YSn2 (Cmcm, orthorhombic) | r2SCAN | mean atomic volume: 26.4 Å3/atom
Cu3Se2S (Cc, monoclinic) | r2SCAN | mean atomic volume: 19.1 Å3/atom
NbVIrPt (Pmmm, orthorhombic) | r2SCAN | mean atomic volume: 15.1 Å3/atom
La2Mg4CoIr (Amm2, orthorhombic) | r2SCAN | mean atomic volume: 23.1 Å3/atom
La8CuMn7O24 (P4/mmm) | r2SCAN+U | mean atomic volume: 11.8 Å3/atom
La8ZnIn3 (Cmc21) | r2SCAN | mean atomic volume: 32.1 Å3/atom
Cs2KLiTe2 (Ibam) | r2SCAN+rVV10 | mean atomic volume: 40.4 Å3/atom
Ba6PtAg3 (P21/c) | r2SCAN | mean atomic volume: 42.7 Å3/atom
K2PtCl6-type potassium hexahydridosilicate | r2SCAN | mean atomic volume: 13.0 Å3/atom
Rb2CrU2Se6 (C2/m, monoclinic) | r2SCAN+rVV10 | mean atomic volume: 31.3 Å3/atom
Li8BaAg4 (I4/mmm, tetragonal) | r2SCAN | mean atomic volume: 20.1 Å3/atom
PtH2I6 (C2/c, monoclinic) | r2SCAN+rVV10 | mean atomic volume: 33.5 Å3/atom
RhPtZn4 (C2/m, monoclinic) | r2SCAN | mean atomic volume: 13.8 Å3/atom
Pt3TeO8 (P6_3mc, hexagonal) | r2SCAN | mean atomic volume: 12.8 Å3/atom
InGaSe3 (P2_1/m, monoclinic) | r2SCAN+rVV10 | mean atomic volume: 26.4 Å3/atom
Ti2PS10 (P2_12_12, orthorhombic) | r2SCAN+rVV10 | mean atomic volume: 23.9 Å3/atom